Simulation summary

DFT (r2SCAN) gives an O atom (bonded to 3 In and 1 Ga; 3.03 Å from the defect) at an O vacancy holding one H (charge -1; as H on metal; the missing O was bonded to 2 In and 1 Ga; nearest metals Zn at 1.7 Å, In at 2.0 Å, In at 2.5 Å, Zn at 3.0 Å and Ga at 3.5 Å) in a-InGaZnO₄ model prepared by cooling at 270 K/ps (remark: not checked against measurements; a learned potential made the glass; it may ionize in a larger cell; metals trap two of the electrons, and in HSE06 such forms are almost never as stable as charge +1; without the cell's charged background, about 0.2 eV higher per unit of positive charge; with the core hole its sign may differ) an initial-state O 1s core-level binding energy shift relative to the O average in the defect-free film of 0.08 eV and an O 1s BE shift (initial state only, same atom, defective minus pristine) of -0.29 eV.